First-principles data

* Ta₂Pt [I4/mmm]: r2SCAN meta-GGA DOS near E_F (about ±0.2 eV) 0.931 states/eV per atom, average Fermi velocity 4.035 10⁵ m/s
* CoAu3Cu2Sn6 [C2/m], (100) surface, 13.0 Å film: r²SCAN+rVV10 DOS near E_F (about ±0.2 eV) 0.475 states/eV per atom
* V₆Mo₂Mn [C2/m], (001)-oriented surface, 18.9 Å slab: r2SCAN meta-GGA DOS near E_F (about ±0.2 eV) 1.011 states/eV per atom
* MgAuZn₂ [I-4m2], (100)-oriented surface, 8.1 Å slab: r2SCAN meta-GGA (remark: doubtful) DOS near E_F (about ±0.2 eV) 0.285 states/eV per atom
* MgLa₂Co₂ [P4/mbm], (100)-oriented surface, 10.9 Å slab: rVV10 DOS near E_F (about ±0.2 eV) 0.805 states/eV per atom
* VCr [Fd-3m], (111)-oriented surface, 6.6 Å slab: HSE06 hybrid DFT DOS near E_F (about ±0.2 eV) 0.657 states/eV per atom
* CaScNi₂Al₄ [Amm2], (010)-oriented surface, 10.0 Å slab: DFT (PBEsol) DOS near E_F (about ±0.2 eV) 0.617 states/eV per atom
* TiMn₂Pt₃ [Cmmm], (010)-oriented surface, 11.8 Å slab: DFT-LDA (remark: not the ground state) DOS near E_F (about ±0.2 eV) 0.779 states/eV per atom, spin polarization near the Fermi level -34.31 %, maximum spin magnetic moment on a single atom 4.253 μB